Simulation summary

Crystal & Symmetry & System & Method & Remark & Result \\
\hline
the gas-phase dissociative electron attachment e⁻ + SnMe3(iPr) → SnMe2(iPr) + CH3⁻ & - & - & ωB97M-V//ωB97X-D3(BJ) & not checked against measurements & thermochemical threshold energy at 0 K 2.93 eV \\
dipalladium silicide (Pd$_{2}$Si) & P$\bar{6}$2m & O interstitial, at 1 bar O$_{2}$, assuming no compound formation & PBEsol on rescaled r2SCAN geometries & not checked against measurements & log10 of the solubility in O atoms per host atom (100 °C) -3.0; log10 of the solubility in O atoms per host atom (400 °C) -3.6; log10 of the solubility in O atoms per host atom (800 °C) -3.7 \\
reaction HF + Sn(OH)$_{3}$(OIn(OH)$_{2}$(H$_{2}$O)) → In(OH)$_{3}$(H$_{2}$O) + SnF(OH)$_{3}$ in aqueous solution & - & 1 M undissociated species in pure water, implicit solvent only & DLPNO-CCSD(T)/CBS//B3LYP-D4 plus ωB97M-V/SMD solvation & checked against only a few measurements; the continuum hydrates HF too weakly & Gibbs energy of reaction at 25 °C -18.6 kJ/mol \\
gas-phase dissociative electron attachment e⁻ + 1,4-C6H4(NH2)2 → C6H7N2 (SMILES [NH]c1ccc(N)cc1) + H⁻ & - & parent molecule: 1,4-diaminobenzene & B2GP-PLYP-D3(BJ)//ωB97X-D3(BJ) & not checked against measurements; spin-contaminated & thermochemical threshold energy at 0 K 3.23 eV \\
amorphous Si2N2O with 1.7 NH2, 3.4 OH and 3.4 NH per nm² & - & etch step (*NH)2(*O)SiF + HF(g) + NH3(g) → (*NH)(*O)SiF2 + *NH2 + NH3(g) (HF breaking the Si-N back bond, with NH3 as the proton's relay), at the Si that starts bonded to F at 1.59, O at 1.64, N at 1.69 and N at 1.71 Å, whose 1.71 Å bond breaks, 1.18 nm² cell & r2SCAN+rVV10 & not checked against measurements; its edge-sharing tetrahedra may be unusually reactive; one patch of a glass that a learned potential made; one site of one small amorphous model; the surface is metastable, as it has a lower form & reaction energy (from the separated reactants to the separated products) -1.37 eV; reaction energy (from the separated reactants to the adsorbed products, before desorption) -1.77 eV; desorption energy of the gaseous product 0.40 eV \\
a Si dangling bond (backed by three O) near the interface of SiO2 on Si0.75Ge0.25(110) strained to Si & - & 4.3 Å into the amorphous SiO2 from interface 2, total charge 0, reaction: Si• + H2O → Si-OH + H & HSE06 & one path at one site in one model; an end point may not be fully relaxed; not checked against measurements & forward barrier 0.23 eV; reverse barrier 0.83 eV; reaction energy (final less initial state) -0.60 eV \\
amorphous In-Ga oxide (In:Ga = 3:1) & - & In atom (bonded to 6 O; 3.31 Å from the defect) at interstitial H (charge -1; as a hydroxyl; nearest metals In at 2.6 Å, In at 2.6 Å, In at 3.2 Å, Ga at 3.2 Å and In at 3.3 Å) & LAK on r2SCAN geometries & such values missed their lab check, which had only other elements; a learned potential made the glass; it may ionize in a larger cell; metals trap two of the electrons, and in HSE06 such forms are almost never as stable as charge +1 & quadrupole coupling C_Q of ¹¹⁵In 146 MHz \\
gaseous W(CO)2(NO)⁻ & - & singlet, anion of: dicarbonyl(nitrosyl)tungsten & ωB97X-D3(BJ) & a ground state's spin is unsure & shortest W-C distance (center to ligand) 1.932 Å; longest W-C distance (center to ligand) 1.949 Å; W-N distance 1.796 Å; C-W-C angle 76 degrees; smallest C-W-N angle 103 degrees; largest C-W-N angle 115 degrees \\
2H-molybdenum(IV) telluride & P6$_{3}$/mmc & Sb dopant on a Mo site, Δμ$_{i}$ = 0 for all elements, relative to the elemental phases & HSE06 & a hybrid suits this metal reservoir poorly; not checked against measurements & formation energy with Fermi level in mid gap 3.43 eV; most stable charge with Fermi level in mid gap -1 e; formation energy with Fermi level at valence band top (charge +1) 3.28 eV; formation energy with Fermi level at valence band top (charge 0) 3.52 eV; formation energy with Fermi level at valence band top (charge -1) 4.03 eV; formation energy with Fermi level at valence band top (charge -2) 5.04 eV \\
monoclinic HfO2 & P21/c & Mo on Hf's site, charge +1, spin 1/2, about C1 symmetry, nucleus: Hf with 7 O at 2.04 to 2.28 Å, 3.4 Å from the atom with the most spin & r2SCAN on HSE06 geometries & hardly checked against measurements for such a metal; the isotropic part lacks core polarization & isotropic ¹⁷⁷Hf hyperfine coupling a 5.88 MHz; axial ¹⁷⁷Hf hyperfine coupling b (A∥ = a + 2b) 0.58 MHz \\
Cl⁻ production by DEA to gas-phase SiHClBrI with SiHBrI as the neutral fragment & - & - & CCSD(T)//ωB97X-D3(BJ) & not checked against measurements & thermochemical threshold energy at 0 K 1.00 eV \\
an isolated pair of neutral Ti and Se atoms & - & lowest electronic state found, classical scattering by the repulsive part of the potential, by centre-of-mass energy & scalar-relativistic PBE0 & not checked against measurements & momentum-transfer cross section (at 100 eV) 3.90 Å²; momentum-transfer cross section (at 300 eV) 2.36 Å²; momentum-transfer cross section (at 1000 eV) 1.17 Å²; momentum-transfer cross section (at 3000 eV) 0.585 Å² \\